Simulation summary

1. Al/Sc-terminated Al3Sc(111) with adsorbed CH3NH2: rev-vdW-DF2 (remark: this method missed its lab check on binding energies) harmonic Gibbs free energy of adsorption at 10 Pa and 200 °C 0.05 eV, harmonic Gibbs free energy of adsorption at 10 Pa and 300 °C 0.28 eV, harmonic Gibbs free energy of adsorption at 10 Pa and 400 °C 0.52 eV
2. SiI3CH2CHCH2* on the Ni-terminated δ-Ni2Si(100) surface (axes b < a < c): rev-vdW-DF2 (remark: this method missed its lab check on binding energies; some starts fell apart, so it may be short-lived) harmonic Gibbs free energy of adsorption at 10 Pa and 200 °C -0.87 eV, harmonic Gibbs free energy of adsorption at 10 Pa and 300 °C -0.55 eV, harmonic Gibbs free energy of adsorption at 10 Pa and 400 °C -0.23 eV
3. HI adsorbed on Ru/Si-terminated CsCl-type RuSi(110): optB88-vdW//rev-vdW-DF2 (remark: the same calculation in rev-vdW-DF2 missed its lab check on binding energies) harmonic Gibbs free energy of adsorption at 10 Pa and 200 °C 0.52 eV, harmonic Gibbs free energy of adsorption at 10 Pa and 300 °C 0.74 eV, harmonic Gibbs free energy of adsorption at 10 Pa and 400 °C 0.95 eV
4. CH3CH2OH on Ni(111): r2SCAN+rVV10//rev-vdW-DF2 (remark: the same calculation in rev-vdW-DF2 missed its lab check on binding energies) harmonic Gibbs free energy of adsorption at 10 Pa and 200 °C 0.37 eV, harmonic Gibbs free energy of adsorption at 10 Pa and 300 °C 0.61 eV, harmonic Gibbs free energy of adsorption at 10 Pa and 400 °C 0.84 eV
5. CO adsorbed on the (110) facet of Mo3Si with Si as the terminating layer: rev-vdW-DF2 (remark: this method missed its lab check on binding energies) harmonic Gibbs free energy of adsorption at 10 Pa and 200 °C -0.53 eV, harmonic Gibbs free energy of adsorption at 10 Pa and 300 °C -0.30 eV, harmonic Gibbs free energy of adsorption at 10 Pa and 400 °C -0.07 eV
6. SiI2 adsorbed on Si-terminated tetragonal MoSi2(112): RPBE//rev-vdW-DF2 (remark: the same calculation in rev-vdW-DF2 missed its lab check on binding energies; a pose with a barely broken bond is lower; some starts fell apart, so it may be short-lived) harmonic Gibbs free energy of adsorption at 10 Pa and 200 °C -0.09 eV, harmonic Gibbs free energy of adsorption at 10 Pa and 300 °C 0.18 eV, harmonic Gibbs free energy of adsorption at 10 Pa and 400 °C 0.45 eV
7. Ru(dmbd)(CO)3 adsorbed on Ru(0001), dmbd: 2,3-dimethylbutadiene: r2SCAN+rVV10//rev-vdW-DF2 (remark: the same calculation in rev-vdW-DF2 missed its lab check on binding energies; a ligand is bound by another atom than usual; some starts fell apart, so it may be short-lived) harmonic Gibbs free energy of adsorption at 10 Pa and 200 °C -2.85 eV, harmonic Gibbs free energy of adsorption at 10 Pa and 300 °C -2.52 eV, harmonic Gibbs free energy of adsorption at 10 Pa and 400 °C -2.19 eV
8. Zn(C2H5)F adsorbed on Rh(111): optB88-vdW//rev-vdW-DF2 (remark: the same calculation in rev-vdW-DF2 missed its lab check on binding energies; some starts fell apart, so it may be short-lived) harmonic Gibbs free energy of adsorption at 10 Pa and 200 °C -0.19 eV, harmonic Gibbs free energy of adsorption at 10 Pa and 300 °C 0.05 eV, harmonic Gibbs free energy of adsorption at 10 Pa and 400 °C 0.28 eV
9. AlHI2 adsorbed on Al/Ni-terminated NiAl(110): r2SCAN+rVV10//rev-vdW-DF2 (remark: the same calculation in rev-vdW-DF2 missed its lab check on binding energies) harmonic Gibbs free energy of adsorption at 10 Pa and 200 °C -1.15 eV, harmonic Gibbs free energy of adsorption at 10 Pa and 300 °C -0.88 eV, harmonic Gibbs free energy of adsorption at 10 Pa and 400 °C -0.61 eV
10. C2H6 adsorbed on Si-terminated ZrSi2(021) (axes c < a < b): r2SCAN+rVV10//rev-vdW-DF2 (remark: the same calculation in rev-vdW-DF2 missed its lab check on binding energies) harmonic Gibbs free energy of adsorption at 10 Pa and 200 °C 0.73 eV, harmonic Gibbs free energy of adsorption at 10 Pa and 300 °C 0.91 eV, harmonic Gibbs free energy of adsorption at 10 Pa and 400 °C 1.09 eV
11. 1,3-CHD/Mo(110), chd: 1,3-cyclohexadiene: rev-vdW-DF2 (remark: this method missed its lab check on binding energies) harmonic Gibbs free energy of adsorption at 10 Pa and 200 °C -1.39 eV, harmonic Gibbs free energy of adsorption at 10 Pa and 300 °C -1.10 eV, harmonic Gibbs free energy of adsorption at 10 Pa and 400 °C -0.82 eV
12. Al(CH3CH(CH2)CH3)2Br adsorbed on a (110)-oriented, aluminum-terminated Al3Ta substrate: r2SCAN+rVV10//rev-vdW-DF2 (remark: the same calculation in rev-vdW-DF2 missed its lab check on binding energies; some starts fell apart, so it may be short-lived) harmonic Gibbs free energy of adsorption at 10 Pa and 200 °C -0.38 eV, harmonic Gibbs free energy of adsorption at 10 Pa and 300 °C -0.07 eV, harmonic Gibbs free energy of adsorption at 10 Pa and 400 °C 0.23 eV